r2SCAN+rVV10 predicts that Ta<sub>4</sub>CTe<sub>8</sub> in Pbam has a resistivity times mean free path along worst axis of 245 ×10⁻¹⁶ Ω m².
r2SCAN+rVV10 predicts that Ca<sub>2</sub>Mn<sub>2</sub>Si<sub>2</sub>C in I4/mmm has a resistivity times mean free path along worst axis of 48.7 ×10⁻¹⁶ Ω m².
DFT-r2SCAN predicts that CaAgSn<sub>3</sub> in Cm has a resistivity times mean free path along worst axis of 92.5 ×10⁻¹⁶ Ω m².
DFT-r2SCAN predicts that MgPd<sub>3</sub>Ag in C2/c has a resistivity times mean free path along worst axis of 20.3 ×10⁻¹⁶ Ω m².
r2SCAN+rVV10 gives Ag<sub>2</sub>SnAsTe<sub>4</sub> in P2/m a resistivity times mean free path along worst axis of 34.7 ×10⁻¹⁶ Ω m².
DFT-r2SCAN predicts that SrCu<sub>2</sub>Sn<sub>2</sub> in I4/mmm has a resistivity times mean free path along worst axis of 15.9 ×10⁻¹⁶ Ω m².
DFT-r2SCAN predicts that Ba<sub>2</sub>RhCuGa<sub>6</sub> in R-3m has a resistivity times mean free path along worst axis of 26.6 ×10⁻¹⁶ Ω m².
DFT-r2SCAN gives Ag<sub>6</sub>AuGa in P4/mmm a resistivity times mean free path along worst axis of 12.9 ×10⁻¹⁶ Ω m².